{"compound": "CoAsS", "space_group": "#31", "method": "HSE06 with spin–orbit coupling", "largest principal hole effective mass [m_0]": 0.70, "valence-band density-of-states effective mass [m_0]": 0.50, "effective valence band density of states (300 K) [cm⁻³]": 9e+18}